Calculated properties

Within r2SCAN, Mg2TiGeO6 in #146 is found to have an elastic shear modulus of 97 GPa and an elastic modulus (E) of 247 GPa.